Simulation summary

GGA-PBEsol gives the band of the Si-H stretch of SiH bonded to Cl and two Si (one mode per cell) at the reacting site before the step Cl* + H* → HCl(g) (with one atom from each of two neighbouring top atoms that aren't dimerised (SiH-Cl and SiH-H); each site atom also has an outer H) on otherwise H-covered Si(001)-2×1 (2.4 nm² cell) a ν̃_harm of 2057 cm⁻¹. GGA-PBEsol gives the band of the antisymmetric deformation of CH3 bonded to Si (6 modes per cell) at the reacting site after the step O-H* + SiMe3(OEt) → O-SiMe3* + EtOH on amorphous SiO2 with 4.1 OH/nm² (in-plane cell area of 1.5 nm²) (remark: such values missed their lab check in r2SCAN+rVV10; one small patch, and a learned potential made the glass; the product may have lower forms) a harmonic freq. (intensity-weighted avg.) of 1385 cm⁻¹.